DFT results

## ferroelectric LiNbO3, cerium on the lithium site (Ce(Li))
r2SCAN meta-GGA results
unpaired electrons (charge +3): 0.0
unpaired electrons (charge +2): 1
unpaired electrons (charge +1): 0.0
unpaired electrons (charge -1): 0.0
unpaired electrons (charge -2): 1